Simulation summary

When a surface Ta atom (bonded to 5 N, and to F of the adsorbate; 0.6 Å below the adsorbate-free surface's top heavy atom; one of 3 alike) beside intact adsorbed WF6 on adsorbate-free cubic-phase TaN(100) with structural distortion (coverage 0.65 per nm²) is calculated with r2SCAN ΔSCF on r2SCAN+rVV10 geometries (remark: its lab check passed, but had no case like this; the thin slab distorts; the surface is metastable, as it has a lower form; a lower magnetic state wasn't used; the slab is probably too thin, so it may be 0.4 eV off; a bond of the surface opens), the core-level Ta 4f7/2 binding-energy shift (relative to the substrate's own line) is 0.11 eV, the initial-state part of the Ta 4f7/2 shift (relative to the substrate's own line) is -0.03 eV and the final-state (screening) part of the Ta 4f7/2 shift (relative to the substrate's own line) is 0.14 eV. When a Ta atom (bonded to 4 N, and to Si of the surface) of intact adsorbed Ta(NtBu)(NEt2)3 on pristine p(2×2)-reconstructed Si(100) with buckled dimers (coverage 0.42 per nm²) is calculated with PBEsol ΔSCF on r2SCAN+rVV10 geometries (remark: not checked against measurements; at best metastable, as a reacted form is lower; less sure, as electrons probably drifted into a level that the hole pulls down; less sure for a transition metal in a compound), the core-level Ta 4f7/2 binding-energy shift (relative to Ta bonded to 4 N in gaseous Ta(NtBu)(NEt2)3) is 0.73 eV. We ran PBEsol ΔSCF on r2SCAN+rVV10 geometries on a Ta atom (in Cl4Ta; bonded to 4 Cl, and to 3 Rh of the surface) of the adsorbed product of the step TaCl5 → TaCl4* + Cl* on pristine rhodium (111) substrate (coverage 1.01 per nm²) (remark: not checked against measurements; the product may have lower forms; less sure for a transition metal in a compound) and found that its core-level Ta 4f7/2 binding-energy shift (relative to Ta bonded to 5 Cl in gaseous TaCl5, after adding the adsorbate-free surface's work function) is -3.90 eV.